Calculated properties

Crystal; Symmetry; System; Functional; Remark; Result
In2Al2N3P; Cm; (010) surface, 5.3 Å film; RPBE+D3; -; ionization energy 5.08 eV
InN6Sc3Y2; Pm, monoclinic; neutral Y-site vacancy (site 1 of 2), supercell of 36 atoms; DFT-PBE; -; "average outward displacement of the defect's nearest neighbors 0.168 angstrom; max. displacement of host atoms 0.363 angstrom"
PRu2Sb; Pmn2_1, orthorhombic; Se dopant on a P site, x_Se = 25%; DFT-PBEsol; doubtful: the average over energy may be far from the value at the Fermi level itself, and can even change the other way; electronic density of states near the Fermi level (within about 0.4 eV) 0.623 states/eV per atom
Al2Cl4CrMnO4; Fmm2, orthorhombic; -; DFT (LDA); -; largest local spin magnetic moment μ_spin 4.016 μB
NaCl-type BrTl (001); -; 13.5 Å thick film; PBE0@PBE; -; ionization energy 6.44 eV
HfSe2Te2Ti; Pm, monoclinic; 2D sheet, 1-layer; rev-vdW-DF2; -; energy of cleavage 0.35 J m⁻²
Mg3N8Si4Zn; P1, triclinic; -; PBE+D2; doubtful: it includes the strain energy of another functional's geometry; formation enthalpy -1.20 eV atom⁻¹
C2HfZr; R-3m, rhombohedral; -; DFT-PBEsol; -; "cell length a 3.280 angstrom; c 16.06 angstrom"